Calculated properties

Formula	Space group	Case	Method	Result
La2PdNiGa4	Amm2	+0.5% uniaxial strain along [010]	PBEsol	longest distance from La to its first shell of neighbours 3.416 Å; mean transverse strain -0.133 %
monoclinic Na2LaYO4	C2/m, no. 12	-3% uniaxial strain along [100]	r²SCAN	longest distance from La to its first shell of neighbours 2.439 Å; mean transverse strain 0.417 %
orthorhombic La2YScO6	Amm2, no. 38	at 15 GPa	PBEsol	longest distance from La to its first shell of neighbours 2.543 Å; change in volume -8.710 %
orthorhombic LaYCuO4	Aem2, no. 39	+2.4% biaxial strain in the (010) plane	PBE	longest distance from La to its first shell of neighbours 2.982 Å; strain normal to the (010) plane -2.069 %
LaCuSTe	P21/c	-0.75% biaxial strain in the (010) plane	r²SCAN	longest distance from La to its first shell of neighbours 3.669 Å; strain normal to the (010) plane 0.486 %